Calculated properties

Formula, Space group, Case, Method, Remark, Barrier for electrons from silicon by G0W0 at the most stable face [eV]
Cs3AuI2, Amm2, (100) surface plane, band alignment in G0W0 (on r²SCAN's bands), about 3.1 eV less on a face of like energy; a learned potential puts a cut that couldn't be used 0.07 J/m² lower, 4.55